According to DFT (PBEsol), N4 Ti3 Zr1 (No. 139) has a mean density of states in a window of roughly ±0.4 eV centred on EF of 0.423 states/eV per atom.
According to DFT (r2SCAN), a neutral vacancy on the zirconium sublattice in C3 Ta2 Zr1 (No. 71) (30-atom simulation cell) has a mean density of states in a window of roughly ±0.4 eV centred on EF of 0.235 states/eV per atom.
At the hybrid DFT (HSE06) level, a neutral Sn-on-Zn antisite in BaSnZnSb2 (Cc) (30-atom cell) shows a mean density of states in a window of roughly ±0.4 eV centred on EF of 0.169 states/eV per atom.
According to MS-PBEl, Hf1 S3 Zr1 (No. 12) has a mean density of states in a window of roughly ±0.4 eV centred on EF of 0.390 states/eV per atom.
According to MGGAC, Ni1 Ru3 Sc2 (No. 166) has a mean density of states in a window of roughly ±0.4 eV centred on EF of 0.758 states/eV per atom.
At the DFT (LDA) level, a phosphorus-on-nitrogen substitution (site 2 of 6) in C1 N6 Nb5 V2 (No. 156) (P doping level: 16.7%) shows a mean density of states in a window of roughly ±0.4 eV centred on EF of 0.343 states/eV per atom.
According to AM05, a ruthenium-on-niobium substitution in WC-type NbN (No. 187) (1-in-18 replacement) has a mean density of states in a window of roughly ±0.4 eV centred on EF of 0.185 states/eV per atom.
At the PBEsol+SOC level, Co1 Mg1 Ru1 Ta1 (No. 216) shows a mean density of states in a window of roughly ±0.4 eV centred on EF of 0.323 states/eV per atom.
At the DFT (r2SCAN) level, Mg5Y (R32) shows a mean density of states in a window of roughly ±0.4 eV centred on EF of 0.572 states/eV per atom.
At the r2SCAN+SOC level, Hf1 Rh2 Si2 Ti1 (No. 31) shows a mean density of states in a window of roughly ±0.4 eV centred on EF of 0.641 states/eV per atom and a mixing energy relative to TiRhSi and HfRhSi in the Pnma structure of 6.497 meV per atom.
According to vdW-DF3-opt2, Pb substituting for Al in Ta4AlC3 (P63/mmc) (25% Pb) has a mean density of states in a window of roughly ±0.4 eV centred on EF of 0.325 states/eV per atom.
At the DFT (r2SCAN) level, an iron-on-aluminum substitution in Al2 Ni1 O4 (No. 141) (1-in-8 replacement) shows a mean density of states in a window of roughly ±0.4 eV centred on EF of 0.055 states/eV per atom, a degree of spin polarisation around EF of -55.38 %, a total magnetic moment per cell of 13 μ_B and a largest atomic spin magnetic moment of 4.110 μ_B.